| compound | case | theory | remark | log10 of the desorption rate constant in s⁻¹ at 200 °C | log10 of the desorption rate constant in s⁻¹ at 300 °C | log10 of the desorption rate constant in s⁻¹ at 400 °C |
|---|---|---|---|---|---|---|
| Ru(PhEt)(chd) adsorbed on Ru(10-15) | PhEt: ethylbenzene, chd: 1,3-cyclohexadiene | detailed balance with unit sticking on r2SCAN+rVV10//rev-vdW-DF2 | the same calculation in rev-vdW-DF2 missed its lab check on binding energies; a bond is so stretched that an adsorbate may be little more than its pieces; some starts fell apart, so it may be short-lived | -47.9 | -36.2 | -28.1 |
| AlH₂I* on Al-terminated Al₃Ta(110) | - | detailed balance with unit sticking on RPBE//rev-vdW-DF2 | the same calculation in rev-vdW-DF2 missed its lab check on binding energies | 0.1 | 3.1 | 5.2 |
| cyclo[CH(CH₃)CH₂CH₂CH₂CH₂]/PtSi(011), Si-terminated (axes b < a < c) | - | detailed balance with unit sticking on optB88-vdW//rev-vdW-DF2 | the same calculation in rev-vdW-DF2 missed its lab check on binding energies | 10.0 | 11.1 | 11.8 |
| MoOCl₃* on Si-terminated Mo₅Si₃(110) | - | detailed balance with unit sticking on RPBE//rev-vdW-DF2 | the same calculation in rev-vdW-DF2 missed its lab check on binding energies; a bond is so stretched that an adsorbate may be little more than its pieces | 3.2 | 6.0 | 8.0 |
| Al(CH₃)BrCl(ads) on Al₃Sc(111) with Al/Sc termination | - | detailed balance with unit sticking on r2SCAN+rVV10//rev-vdW-DF2 | the same calculation in rev-vdW-DF2 missed its lab check on binding energies; some starts fell apart, so it may be short-lived | -2.6 | 0.8 | 3.2 |
| AlI₃(ads) on RhAl(110) with Al/Rh termination | - | detailed balance with unit sticking on RPBE//rev-vdW-DF2 | the same calculation in rev-vdW-DF2 missed its lab check on binding energies; some starts fell apart, so it may be short-lived | 1.0 | 3.7 | 5.6 |
| MoOBr₃ adsorbed on the Si-terminated (112) surface of tetragonal MoSi₂ | - | detailed balance with unit sticking on RPBE//rev-vdW-DF2 | the same calculation in rev-vdW-DF2 missed its lab check on binding energies; some starts fell apart, so it may be short-lived | -0.9 | 2.6 | 5.0 |
| Al(N(CH₃)₂)2Cl* on CoAl(110) with mixed Al/Co termination | - | detailed balance with unit sticking on optB88-vdW//rev-vdW-DF2 | the same calculation in rev-vdW-DF2 missed its lab check on binding energies | -8.7 | -3.8 | -0.4 |
| atomic I adsorbed on Al/Ni-terminated NiAl(110) | - | detailed balance with unit sticking on rev-vdW-DF2 | this method missed its lab check on binding energies | -14.8 | -9.8 | -6.3 |
| SiBr₃N(CH₃)₂* on Si-terminated NbSi₂(101̄2) | - | detailed balance with unit sticking on rev-vdW-DF2 | this method missed its lab check on binding energies | 10.7 | 11.9 | 12.8 |
| Cl_ad on Cu(111) | - | detailed balance with unit sticking on rev-vdW-DF2 | this method missed its lab check on binding energies | -21.4 | -15.2 | -10.9 |
| CH₃NHCH₂CH₂N(CH₃)CH₃* on Si-terminated CoSi₂(111) | - | detailed balance with unit sticking on optB88-vdW//rev-vdW-DF2 | the same calculation in rev-vdW-DF2 missed its lab check on binding energies | 2.0 | 5.0 | 7.1 |
| Al(N(CH3)2)2(Me-amd) adsorbed on Al-terminated RuAl(100) | Me-amd: N,N'-dimethylacetamidinate | detailed balance with unit sticking on rev-vdW-DF2 | this method missed its lab check on binding energies | -5.7 | -0.6 | 3.0 |
| CH₃F/δ-Ni₂Si(100) (Ni-terminated, axes b < a < c) | - | detailed balance with unit sticking on rev-vdW-DF2 | this method missed its lab check on binding energies | 11.4 | 11.9 | 12.2 |
| HN(CH₃)₂ adsorbed on the Mo(110) surface | - | detailed balance with unit sticking on rev-vdW-DF2 | this method missed its lab check on binding energies | 3.7 | 6.0 | 7.5 |
| Al(N(CH₃)₂)2Cl adsorbed on the Al-terminated γ-TiAl(110) surface | - | detailed balance with unit sticking on optB88-vdW//rev-vdW-DF2 | the same calculation in rev-vdW-DF2 missed its lab check on binding energies | -9.9 | -4.8 | -1.2 |